First-principles data

As1 Sb1 Se1 [C2/m, No. 12] was studied in rev-vdW-DF2, where its mean atomic volume equals 26.7 A^3/atom.
The (110) surface of ZrCoNiSn [F-43m] (11.0 Å film) was studied in DFT-LDA, where its calculated electronic band gap equals 0.00 eV.